Crystal, Symmetry, Functional, Formation enthalpy [eV/atom]
Ca₄Ti₂SiGeO₁₂, I4/mmm, DFT-PBEsol, -2.94